When a Sn-for-In substitution (SnIn) in In2GaAlP4 (indium gallium aluminum phosphide) [P-4m2, #115] (12.5% Sn doping) is calculated with DFT (LDA), the calculated widest gap near the Fermi level is 1.086 eV and the calculated gap between filled and empty levels is 0.000 eV. Experimentally, undoped Al0.25Ga0.25In0.5P (alloy, F-43m) has a band gap of 2.25 eV (disordered alloy, at direct-indirect crossover composition).
We ran DFT-PBEsol on a Sb-for-Te substitution (SbTe) (site 2 of 5) in WMo3Se3Te5 [P1, #1] (site fraction 1/10) and found that its calculated widest gap near the Fermi level is 0.477 eV and its calculated gap between filled and empty levels is 0.000 eV.
When Mg2InVO6 [R3] is calculated with r²SCANh, the calculated widest gap near the Fermi level is 3.001 eV and the calculated gap between filled and empty levels is 3.001 eV.
We ran rVV10 on Zr3Ti2S10 (zirconium titanium sulfide) [P-1, #2] and found that its calculated widest gap near the Fermi level is 0.356 eV and its calculated gap between filled and empty levels is 0.356 eV.
When Hf3ZrO8 (hafnium zirconium oxide) [Pm, #6] is calculated with GW (G0W0@r²SCAN), the calculated widest gap near the Fermi level is 4.643 eV and the calculated gap between filled and empty levels is 4.643 eV.
We ran r²SCAN+D3(BJ)-ATM on Br substituting for I in Li3ClI2 [Imm2] (1 in 10) and found that its calculated widest gap near the Fermi level is 4.792 eV and its calculated gap between filled and empty levels is 4.792 eV.
We ran DSH on Li4OsH6 [R-3c] and found that its calculated widest gap near the Fermi level is 5.374 eV and its calculated gap between filled and empty levels is 5.374 eV.
When a Mg-for-In substitution (MgIn) (site 3 of 4) in In2AlP3 (indium aluminum phosphide) [P3m1, #156] (site fraction 1/16) is calculated with DFT-r2SCAN (remark: doubtful: the moment doesn't fit the electron count, so bands are partly filled on this k-mesh), the calculated widest gap near the Fermi level is 1.583 eV and the calculated gap between filled and empty levels is 0.000 eV.